Calculated properties

Q: What does r²SCAN give for LaThH$_4$ (I4$_1$/amd)?
A: The magnetization M is 0.00 μ_B/atom.

Task: estimate the HSE06 result for Ag2S3 (C2/c).
Answer: magnetization M 0.00 μ_B/atom

Task: estimate the r²SCAN result for Sc$_6$GeS$_4$ (Cmcm).
Answer: magnetization M 0.00 μ_B/atom

Task: estimate the r²SCAN result for delta′-strontium metasilicate.
Answer: magnetization M 0.00 μ_B/atom